Calculated properties

Task: estimate the SevenNet-l3i5+D3(BJ) (machine-learned potential) result for HfMoWO8 (space group P3m1) (remark: doubtful: the cell and its end members may not have kept one structure).
Answer: energy of mixing from HfW2O8 and HfMo2O8 in the P-3m1 structure 0.855 meV/atom